Mg2FeOsO6 [R3] was studied in DFT (r2SCAN), where its upper bound on the magnetic energy product calculated self-consistently with r²SCAN equals 10 kJ/m³ and its μ_0M (r2SCAN) equals 0.22 T.